Relaxed structures from a DFT study of the aqueous cleavage of the In-N bond of In(OH)F(H2O)-NHIn(OH)2(H2O) (a cluster model of InN) by F⁻; 3 further explicit waters

They can include metastable forms and fragments. Learned potentials proposed many of the starting structures.

An intermediate (2 F, 14 H, 2 In, 1 N and 8 O atoms, charge -1, singlet), relaxed in B3LYP-D4 in a continuum of water:
27
pbc="F F F"
O -1.761 -0.288 2.076
In 0.215 -0.976 1.573
O 0.493 -2.545 2.905
O 1.12 0.891 1.979
N -0.333 -1.226 -0.51
In 0.49 0.297 -1.889
O 0.291 1.929 -0.265
O -1.778 0.813 -2.273
F 0.454 -1.015 -3.534
F 0.845 1.897 -3.186
O -2.381 1.476 0.267
O 2.518 0.017 -1.274
O 2.409 -1.515 0.802
H -1.773 0.099 2.964
H -0.329 -2.674 3.403
H -2.16 1.076 -1.393
H -0.669 1.994 -0.05
H -1.352 -1.251 -0.595
H 0.702 1.603 0.604
H -1.865 1.595 -2.842
H -0.005 -2.136 -0.844
H -2.192 0.801 1.01
H -3.084 2.059 0.585
H 2.527 -0.959 -0.05
H 2.083 0.79 2.019
H 3.057 -0.309 -2.009
H 2.477 -2.442 0.527

The products' complex (2 F, 14 H, 2 In, 1 N and 8 O atoms, charge -1, singlet), relaxed in B3LYP-D4 in a continuum of water:
27
pbc="F F F"
O 0.449 -1.616 1.381
In 1.627 0.138 1.183
O 3.576 0.201 1.932
O 0.59 1.849 0.465
N 0.925 0.834 3.281
In -1.979 -0.404 -1.777
O -1.088 -2.064 -0.569
O 0.156 0.01 -2.373
F -3.851 -0.934 -0.995
F -2.114 -1.796 -3.338
O -1.714 0.839 0.09
O -2.593 1.313 -2.826
O 2.119 -0.404 -0.847
H -0.05 -1.638 2.211
H 4.193 -0.034 1.223
H 0.931 2.091 -0.409
H -0.461 -1.853 0.238
H 1.321 1.748 3.516
H -0.603 -2.688 -1.13
H 0.958 -0.183 -1.726
H 1.207 0.185 4.021
H -2.377 1.545 0.136
H -0.791 1.293 0.215
H -3.004 1.045 -3.661
H -0.093 0.926 3.333
H 0.263 0.925 -2.676
H 2.405 -1.328 -0.898

The reactants' complex (2 F, 14 H, 2 In, 1 N and 8 O atoms, charge -1, singlet), relaxed in B3LYP-D4 in a continuum of water:
27
pbc="F F F"
O -1.673 0.957 1.601
In 0.393 0.574 1.809
O -0.4 -1.605 2.257
O -1.812 -0.281 -0.701
N 1.313 -0.287 0.039
In 0.187 -0.013 -1.824
O -1.034 0.291 -3.486
O 0.259 2.231 -1.357
F 1.95 -0.018 -2.979
F -1.369 -2.718 0.164
O 1.215 0.486 3.709
O 0.001 -2.346 -1.949
O 0.998 2.523 1.077
H -1.803 1.913 1.511
H 0.304 -2.176 2.602
H -1.801 -1.217 -0.361
H 0.524 2.435 -0.378
H 1.481 -1.287 0.172
H -0.469 0.436 -4.259
H -1.843 0.272 0.146
H 2.236 0.135 -0.095
H 1.771 1.269 3.844
H -0.593 2.669 -1.51
H 0.867 -2.78 -1.915
H -0.489 -2.625 -1.11
H 0.548 3.238 1.553
H -0.762 -2.076 1.441
